| Formula | Symmetry | Functional | Formation energy [eV/atom] |
|---|---|---|---|
| C4H6O7Sr | P2_1 | r2SCAN+rVV10 | -1.23 |
| Cu3SnS4 | P-43m | r2SCAN meta-GGA | -0.43 |
| RaCdGe | P6_3/mmc | r2SCAN meta-GGA | -0.48 |
| La2Zn2I | R-3m | r2SCAN+rVV10 | -0.80 |